First-principles data

Q: What does rev-vdW-DF2 give for CF₃CO(ads) → CCF₃(ads) + O(ads) on the Rh(100) surface?
A: The transition-state O–C bond length for the bond being broken is 2.08 Å, the absolute value of the transition-state imaginary frequency, frozen slab is 334 cm^-1, the net Bader charge of the adsorbate at the transition state is -0.93 e and the E_ZPE(TS) − E_ZPE(IS) is -0.05 eV.

Q: What does rev-vdW-DF2 give for the HCOOH* → CHOH* + O* step on the (0001) facet of Ru precovered with 1.3 DMPD per nm² (1.59 nm² cell, dmpd: 2,4-dimethylpentadienyl)?
A: The transition-state O–C bond length for the bond being broken is 1.81 Å, the absolute value of the transition-state imaginary frequency, frozen slab is 286 cm^-1, the net Bader charge of the adsorbate at the transition state is -0.71 e and the E_ZPE(TS) − E_ZPE(IS) is -0.03 eV.